1. α-MnC2O4·2H2O, (20-1) surface, outermost layer 2 H, subsurface O, from the bulk band edges: r2SCAN+U+rVV10 E_vac − E_VBM 5.1 eV
2. orthorhombic MgSiO3 perovskite, (001) surface, outermost layer 2 O, subsurface O, from the bulk band edges: DFT-r2SCAN E_vac − E_VBM 7.5 eV